First-principles data

PBE0-D3(BJ)//ωB97X-D3(BJ) gives gaseous InMe(NHtBu) (name: (tert-butylamido)(methyl)indium) (remark: not checked against measurements) a vertical ionization potential of 6.95 eV, an adiabatic ionisation potential (AIP) of 5.82 eV, a vertical electron affinity of 0.91 eV, an adiabatic electron affinity (EA_a) of 1.50 eV and an anion vertical detachment energy of 1.73 eV.
B2GP-PLYP-D3(BJ)//ωB97X-D3(BJ) gives gaseous ZnEt(nBu) (name: butyl(ethyl)zinc) a vertical ionization potential of 8.49 eV.
PBE0-D3(BJ)//ωB97X-D3(BJ) predicts that gaseous Si(CH2tBu)(OMe)3 (name: trimethoxy(neopentyl)silane) (remark: not checked against measurements) has a vertical ionization potential of 9.35 eV and an adiabatic ionisation potential (AIP) of 8.65 eV.
ωB97M-V//ωB97X-D3(BJ) gives gaseous MoCp(NH2) (name: amido(cyclopentadienyl)molybdenum) (remark: not checked against measurements) a vertical ionization potential of 6.20 eV, an adiabatic ionisation potential (AIP) of 6.00 eV, a vertical electron affinity of 0.25 eV, an adiabatic electron affinity (EA_a) of 0.37 eV and an anion vertical detachment energy of 0.38 eV.
r2SCAN-D4//ωB97X-D3(BJ) gives gaseous ZnEt2(thf) (name: diethyl(tetrahydrofuran)zinc) (remark: not checked against measurements) a vertical ionization potential of 7.63 eV and an adiabatic ionisation potential (AIP) of 6.85 eV.
r2SCAN-D4//ωB97X-D3(BJ) predicts that gaseous Hacnac (name: 4-methylamino-3-penten-2-one) (remark: this method's mean absolute error is over its lab check's limit) has a vertical ionization potential of 7.70 eV.
PBE0-D3(BJ)//ωB97X-D3(BJ) gives gaseous In(NMe2) (name: (dimethylamido)indium) (remark: not checked against measurements) a vertical ionization potential of 7.28 eV, an adiabatic ionisation potential (AIP) of 6.75 eV and a vertical electron affinity of 0.15 eV.
B2GP-PLYP-D3(BJ)//ωB97X-D3(BJ) gives gaseous AlH2(NiPr2) (name: (diisopropylamido)dihydridoaluminium) a vertical ionization potential of 8.12 eV.
B2GP-PLYP-D3(BJ)//ωB97X-D3(BJ) gives gaseous CoH(CO) (name: carbonylhydridocobalt) (remark: not checked against measurements) a vertical ionization potential of 9.13 eV and a vertical electron affinity of 0.38 eV.
PBE0-D3(BJ)//ωB97X-D3(BJ) predicts that gaseous SnMe3(NHtBu) (name: (tert-butylamido)trimethyltin) (remark: not checked against measurements) has a vertical ionization potential of 7.68 eV and an adiabatic ionisation potential (AIP) of 7.14 eV.
ωB97M-V//ωB97X-D3(BJ) gives gaseous BMe2(OtBu) (name: (tert-butoxy)dimethylborane) (remark: not checked against measurements) a vertical ionization potential of 9.88 eV and an adiabatic ionisation potential (AIP) of 9.15 eV.
B2GP-PLYP-D3(BJ)//ωB97X-D3(BJ) gives gaseous SnCl2(OH2) (name: aquadichlorotin) (remark: not checked against measurements) a vertical ionization potential of 9.77 eV, an adiabatic ionisation potential (AIP) of 9.16 eV, a vertical electron affinity of 0.25 eV, an adiabatic electron affinity (anion is a weakly bound complex of fragments) of 1.38 eV and a VDE (fragmented anion, loosely held together) of 2.08 eV.
r2SCAN-D4//ωB97X-D3(BJ) predicts that gaseous SnCl4(OMe2) (name: tetrachloro(dimethyl ether)tin) (remark: not checked against measurements) has a vertical ionization potential of 10.07 eV, an adiabatic IP (cation fragments into a weakly bound complex) of 9.41 eV, a vertical electron affinity of 1.11 eV, an adiabatic electron affinity (anion is a weakly bound complex of fragments) of 2.43 eV and a VDE (fragmented anion, loosely held together) of 3.44 eV.
B2GP-PLYP-D3(BJ)//ωB97X-D3(BJ) gives gaseous TiHCl2 (name: dichlorohydridotitanium) (remark: not checked against measurements) a vertical ionization potential of 9.03 eV, a vertical electron affinity of 1.44 eV, an adiabatic electron affinity (EA_a) of 1.74 eV and an anion vertical detachment energy of 2.12 eV.
r2SCAN-D4//ωB97X-D3(BJ) gives gaseous TiCp(NH2)3 (name: triamido(cyclopentadienyl)titanium) (remark: not checked against measurements) a vertical ionization potential of 7.90 eV, an adiabatic ionization energy (AIE) including structural rearrangement of the cation of 7.76 eV, an adiabatic electron affinity (EA_a) of 0.07 eV and an anion vertical detachment energy of 0.53 eV.
CCSD(T)//ωB97X-D3(BJ) gives gaseous SiF3(OiPr) (name: trifluoro(isopropoxy)silane) (remark: not checked against measurements) a vertical ionization potential of 11.66 eV and an adiabatic ionisation potential (AIP) of 10.58 eV.
r2SCAN-D4//ωB97X-D3(BJ) predicts that gaseous SnH3Ph (name: trihydrido(phenyl)tin) (remark: not checked against measurements) has a vertical ionization potential of 8.95 eV and an adiabatic ionisation potential (AIP) of 8.64 eV.
CCSD(T)//ωB97X-D3(BJ) gives gaseous ScS (name: scandium monosulfide) (remark: not checked against measurements) a vertical ionization potential of 6.58 eV, an adiabatic ionisation potential (AIP) of 6.62 eV, a vertical electron affinity of 1.67 eV, an adiabatic electron affinity (EA_a) of 1.76 eV and an anion vertical detachment energy of 1.75 eV.
PBE0-D3(BJ)//ωB97X-D3(BJ) predicts that gaseous MnH(CO)2 (name: dicarbonylhydridomanganese) (remark: not checked against measurements; a ground state's spin is unsure) has a vertical ionization potential of 7.34 eV, an adiabatic ionisation potential (AIP) of 6.89 eV, a vertical electron affinity of 1.07 eV and an adiabatic electron affinity (EA_a) of 1.44 eV.
r2SCAN-D4//ωB97X-D3(BJ) predicts that gaseous SnBr (name: tin monobromide) (remark: not checked against measurements) has a vertical ionization potential of 7.21 eV, an adiabatic ionisation potential (AIP) of 7.16 eV, a vertical electron affinity of 1.36 eV, an adiabatic electron affinity (EA_a) of 1.50 eV and an anion vertical detachment energy of 1.58 eV.
PBE0-D3(BJ)//ωB97X-D3(BJ) predicts that gaseous Al(C5Me5)Me (name: methyl(pentamethylcyclopentadienyl)aluminium) (remark: not checked against measurements) has a vertical ionization potential of 5.56 eV, an adiabatic ionisation potential (AIP) of 4.60 eV, a vertical electron affinity of 0.18 eV, an adiabatic electron affinity EA_ad (anion undergoes rearrangement) of 0.73 eV and a vertical detachment energy (VDE) of the structurally rearranged anion of 1.73 eV.
r2SCAN-D4//ωB97X-D3(BJ) predicts that gaseous SiEtF2 (name: ethyldifluorosilicon) (remark: not checked against measurements) has a vertical ionization potential of 8.70 eV, an adiabatic ionisation potential (AIP) of 7.61 eV, a vertical electron affinity of 0.74 eV and an anion vertical detachment energy of 1.94 eV.
B2GP-PLYP-D3(BJ)//ωB97X-D3(BJ) gives gaseous TaF2Cl2 (name: dichlorodifluorotantalum) (remark: not checked against measurements) a vertical ionization potential of 8.13 eV, an adiabatic ionisation potential (AIP) of 7.30 eV, an adiabatic electron affinity (EA_a) of 1.96 eV and an anion vertical detachment energy of 2.73 eV.
ωB97M-V//ωB97X-D3(BJ) predicts that gaseous AsFBr (name: bromofluoroarsenic) (remark: not checked against measurements) has a vertical ionization potential of 8.81 eV, an adiabatic ionisation potential (AIP) of 8.65 eV and a vertical electron affinity of 1.35 eV.
ωB97M-V//ωB97X-D3(BJ) predicts that gaseous GaBr3 (name: gallium tribromide) has a vertical ionization potential of 10.94 eV.
r2SCAN-D4//ωB97X-D3(BJ) predicts that gaseous MnO (name: manganese monoxide) has a vertical ionization potential of 9.00 eV.
r2SCAN-D4//ωB97X-D3(BJ) gives gaseous AsH (name: arsenic monohydride) (remark: not checked against measurements) a vertical ionization potential of 9.79 eV, a vertical electron affinity of 1.04 eV, an adiabatic electron affinity (EA_a) of 1.05 eV and an anion vertical detachment energy of 1.05 eV.
PBE0-D3(BJ)//ωB97X-D3(BJ) predicts that gaseous YBr (name: yttrium monobromide) (remark: not checked against measurements) has a vertical ionization potential of 6.35 eV, an adiabatic ionisation potential (AIP) of 6.31 eV, a vertical electron affinity of 0.74 eV, an adiabatic electron affinity (EA_a) of 0.85 eV and an anion vertical detachment energy of 0.96 eV.
PBE0-D3(BJ)//ωB97X-D3(BJ) predicts that gaseous MoF5(NCO) (name: pentafluoro(isocyanato)molybdenum) (remark: not checked against measurements) has a vertical ionization potential of 12.27 eV, an adiabatic ionisation potential (AIP) of 11.21 eV and a vertical electron affinity of 3.66 eV.
CCSD(T)//ωB97X-D3(BJ) gives gaseous BMe(NEtMe) (name: (ethylmethylamido)(methyl)boron) (remark: not checked against measurements) a vertical ionization potential of 6.89 eV and an adiabatic ionisation potential (AIP) of 5.57 eV.
B2GP-PLYP-D3(BJ)//ωB97X-D3(BJ) predicts that gaseous RuBr2(CO)4 (name: dibromotetracarbonylruthenium) (remark: not checked against measurements) has a vertical ionization potential of 9.24 eV, an adiabatic ionisation potential (AIP) of 8.71 eV, a vertical electron affinity of 0.88 eV, an adiabatic electron affinity (anion is a weakly bound complex of fragments) of 1.77 eV and a VDE (fragmented anion, loosely held together) of 3.30 eV.
ωB97M-V//ωB97X-D3(BJ) predicts that gaseous OsBr4 (name: osmium tetrabromide) (remark: not checked against measurements; a ground state's spin is unsure) has a vertical ionization potential of 8.93 eV, an adiabatic ionisation potential (AIP) of 8.89 eV, a vertical electron affinity of 2.69 eV and an adiabatic electron affinity (EA_a) of 3.80 eV.